DFT results

Calculations on Ag3HfF7 (silver hafnium fluoride) (space group Cm, no. 8) with GGA-PBEsol yield an incompressibility of 40 GPa. Calculations on the Nb-Mo compound Nb2Mo3 (space group R-3m, no. 166) with GGA-PBEsol yield an atomic volume of 16.1 Å³ per atom.